According to DFT (r2SCAN), La4CoSb2 in Cmmm has a formation energy of -0.8 eV/atom.